First-principles data

With r2SCAN meta-GGA, we obtain for As in place of Si at the coincident-lattice interface between the Si-terminated (111) face of NiSi2 and the N-terminated (111) face of TiN (Γ = 1/0.88 atoms/nm², 7:12 interface supercell, twisted by 10.9°, TiN lattice strained -2.8% and -2.8%) (remark: not checked against measurements; an idealized interface, with no sites tried inside the TiN; the conductor would break within itself first; the fracture surfaces are metastable) an energy to move a solute from a substitutional site in bulk NiSi2 to the NiSi2 fracture surface (negative if bound) of -1.95 eV.